{"formula": "hexagonal K4Au6S5 (potassium gold sulfide)", "sg": "P-62c, no. 190", "xc": "r²SCAN+rVV10 shifted to the HSE06 gap", "RI (long-wavelength limit)": 2.34, "ε_∞": 5.49, "589 nm refractive index": 2.51, "zero-frequency electronic birefringence Δn(0)": 0.123, "Δn(589 nm)": 0.166, "direct absorption edge (α = 1 μm⁻¹) [eV]": 2.85}
{"formula": "rhombohedral Ba3AgNbS6 (barium silver niobium sulfide)", "sg": "R-3c, no. 167", "xc": "r²SCAN+rVV10 shifted to the HSE06 gap", "RI (long-wavelength limit)": 2.78, "ε_∞": 7.74, "589 nm refractive index": 3.51, "zero-frequency electronic birefringence Δn(0)": 0.249, "Δn(589 nm)": 0.143, "direct absorption edge (α = 1 μm⁻¹) [eV]": 1.60}
{"formula": "triclinic C22H34Al2N2", "sg": "P-1, no. 2", "xc": "r²SCAN+rVV10 shifted to the HSE06 gap", "RI (long-wavelength limit)": 1.71, "ε_∞": 2.93, "589 nm refractive index": 1.76, "zero-frequency electronic birefringence Δn(0)": 0.312, "Δn(589 nm)": 0.370, "Abbe number V_d": 19}
{"formula": "monoclinic NaGdAs2O7", "sg": "C2, no. 5", "xc": "r²SCAN shifted to the HSE06 gap", "RI (long-wavelength limit)": 1.69, "ε_∞": 2.87, "589 nm refractive index": 1.71, "zero-frequency electronic birefringence Δn(0)": 0.022, "Δn(589 nm)": 0.022, "Abbe number V_d": 51}
{"formula": "monoclinic K3AcNp2Te6 (potassium actinium neptunium telluride)", "sg": "C2/m, no. 12", "xc": "r²SCAN+rVV10 shifted to the HSE06 gap", "RI (long-wavelength limit)": 2.42, "ε_∞": 5.85, "589 nm refractive index": 2.84, "zero-frequency electronic birefringence Δn(0)": 0.246, "Δn(589 nm)": 0.752, "direct absorption edge (α = 1 μm⁻¹) [eV]": 2.12}
{"formula": "Y2CoPtO6", "sg": "P21/c", "xc": "r²SCAN+U shifted to the HSE06 gap", "RI (long-wavelength limit)": 2.28, "ε_∞": 5.19, "589 nm refractive index": 2.37, "zero-frequency electronic birefringence Δn(0)": 0.055, "Δn(589 nm)": 0.062, "Abbe number V_d": 19}
{"formula": "monoclinic NiH3IO6·6H2O", "sg": "Pc, no. 7", "xc": "r²SCAN+rVV10 shifted to the HSE06 gap", "RI (long-wavelength limit)": 1.61, "ε_∞": 2.58, "589 nm refractive index": 1.62, "zero-frequency electronic birefringence Δn(0)": 0.038, "Δn(589 nm)": 0.039, "Abbe number V_d": 65}
{"formula": "Na3Zn2RuO6", "sg": "C2/m", "xc": "r²SCAN shifted to the HSE06 gap", "RI (long-wavelength limit)": 2.21, "ε_∞": 4.91, "589 nm refractive index": 2.45, "zero-frequency electronic birefringence Δn(0)": 0.319, "Δn(589 nm)": 0.518, "direct absorption edge (α = 1 μm⁻¹) [eV]": 2.54}
{"formula": "monoclinic Mg3FeAl12Si4O24(BO3)4", "sg": "Pm, no. 6", "xc": "r²SCAN+U shifted to the HSE06 gap", "RI (long-wavelength limit)": 1.60, "ε_∞": 2.57, "589 nm refractive index": 1.62, "zero-frequency electronic birefringence Δn(0)": 0.027, "Δn(589 nm)": 0.029, "Abbe number V_d": 73}
{"formula": "rhombohedral K2PuSi2O6", "sg": "R-3m, no. 166", "xc": "r²SCAN shifted to the HSE06 gap", "RI (long-wavelength limit)": 1.83, "ε_∞": 3.35, "589 nm refractive index": 1.91, "zero-frequency electronic birefringence Δn(0)": 0.014, "Δn(589 nm)": 0.025, "Abbe number V_d": 11}
{"formula": "orthorhombic PtS2 (platinum sulfide)", "sg": "Pnma, no. 62", "xc": "r²SCAN shifted to the HSE06 gap", "RI (long-wavelength limit)": 3.84, "ε_∞": 14.8, "589 nm refractive index": 4.89, "zero-frequency electronic birefringence Δn(0)": 0.357, "Δn(589 nm)": 0.420, "direct absorption edge (α = 1 μm⁻¹) [eV]": 1.38}
{"formula": "orthorhombic Ca4NF5", "sg": "Immm, no. 71", "xc": "r²SCAN shifted to the HSE06 gap", "RI (long-wavelength limit)": 1.68, "ε_∞": 2.82, "589 nm refractive index": 1.71, "zero-frequency electronic birefringence Δn(0)": 0.031, "Δn(589 nm)": 0.040, "Abbe number V_d": 25}
{"formula": "orthorhombic Cs4AtCl3", "sg": "Cmmm, no. 65", "xc": "r²SCAN shifted to the HSE06 gap with spin–orbit coupling", "RI (long-wavelength limit)": 1.65, "ε_∞": 2.73, "589 nm refractive index": 1.68, "zero-frequency electronic birefringence Δn(0)": 0.005, "Δn(589 nm)": 0.006, "Abbe number V_d": 29}
{"formula": "orthorhombic BaBr2·H2O", "sg": "Pnma, no. 62", "xc": "r²SCAN shifted to the HSE06 gap", "RI (long-wavelength limit)": 1.77, "ε_∞": 3.14, "589 nm refractive index": 1.80, "zero-frequency electronic birefringence Δn(0)": 0.012, "Δn(589 nm)": 0.012, "Abbe number V_d": 36}
{"formula": "cubic Cs2GeCl6", "sg": "Fm-3m, no. 225", "xc": "r²SCAN+rVV10 shifted to the HSE06 gap", "RI (long-wavelength limit)": 1.76, "ε_∞": 3.10, "589 nm refractive index": 1.79, "Abbe number V_d": 34, "direct absorption edge (α = 1 μm⁻¹) [eV]": 3.89, "calculated E_onset − E_g [eV]": 0.43, "lab value": "refractive index 1.68 (I1_1, at 589 nm)"}
{"formula": "monoclinic Sn6NbOF15", "sg": "Cc, no. 9", "xc": "r²SCAN shifted to the HSE06 gap", "RI (long-wavelength limit)": 1.76, "ε_∞": 3.10, "589 nm refractive index": 1.80, "zero-frequency electronic birefringence Δn(0)": 0.087, "Δn(589 nm)": 0.102, "Abbe number V_d": 24}
{"formula": "monoclinic KLiYCl5 (potassium lithium yttrium chloride)", "sg": "C2/c, no. 15", "xc": "r²SCAN+rVV10 shifted to the HSE06 gap", "RI (long-wavelength limit)": 1.64, "ε_∞": 2.70, "589 nm refractive index": 1.66, "zero-frequency electronic birefringence Δn(0)": 0.019, "Δn(589 nm)": 0.020, "Abbe number V_d": 43}
{"formula": "Cs5AlH8", "sg": "I-4", "xc": "r²SCAN+rVV10 shifted to the HSE06 gap", "RI (long-wavelength limit)": 1.64, "ε_∞": 2.70, "589 nm refractive index": 1.69, "zero-frequency electronic birefringence Δn(0)": 0.033, "Δn(589 nm)": 0.045, "Abbe number V_d": 16}
{"formula": "trigonal Ba2HOBr", "sg": "P3m1, no. 156", "xc": "r²SCAN+rVV10 shifted to the HSE06 gap", "RI (long-wavelength limit)": 1.84, "ε_∞": 3.39, "589 nm refractive index": 1.88, "zero-frequency electronic birefringence Δn(0)": 0.016, "Δn(589 nm)": 0.015, "Abbe number V_d": 29}
{"formula": "LaFeWO6", "sg": "Pc", "xc": "r²SCAN+U shifted to the HSE06 gap", "RI (long-wavelength limit)": 2.27, "ε_∞": 5.16, "589 nm refractive index": 2.38, "zero-frequency electronic birefringence Δn(0)": 0.015, "Δn(589 nm)": 0.018, "Abbe number V_d": 14}
{"formula": "monoclinic NaBa2Fe2N3 (sodium barium iron nitride)", "sg": "C2/c, no. 15", "xc": "r²SCAN shifted to the HSE06 gap", "RI (long-wavelength limit)": 2.86, "ε_∞": 8.16, "589 nm refractive index": 3.31, "zero-frequency electronic birefringence Δn(0)": 0.642, "Δn(589 nm)": 1.119, "direct absorption edge (α = 1 μm⁻¹) [eV]": 1.59}
{"formula": "tetragonal Cs3TcH8 (cesium technetium hydride)", "sg": "I-42m, no. 121", "xc": "r²SCAN shifted to the HSE06 gap", "RI (long-wavelength limit)": 1.84, "ε_∞": 3.39, "589 nm refractive index": 1.89, "zero-frequency electronic birefringence Δn(0)": 0.021, "Δn(589 nm)": 0.031, "Abbe number V_d": 23}
{"formula": "RbCuCdS2", "sg": "Cmme", "xc": "r²SCAN+rVV10 shifted to the HSE06 gap", "RI (long-wavelength limit)": 2.16, "ε_∞": 4.67, "589 nm refractive index": 2.26, "zero-frequency electronic birefringence Δn(0)": 0.023, "Δn(589 nm)": 0.035, "Abbe number V_d": 16}
{"formula": "monoclinic Cs2Bi2SnS6 (cesium bismuth tin sulfide)", "sg": "C2/m, no. 12", "xc": "r²SCAN shifted to the HSE06 gap with spin–orbit coupling", "RI (long-wavelength limit)": 2.67, "ε_∞": 7.11, "589 nm refractive index": 3.19, "zero-frequency electronic birefringence Δn(0)": 0.285, "Δn(589 nm)": 0.613, "direct absorption edge (α = 1 μm⁻¹) [eV]": 2.12}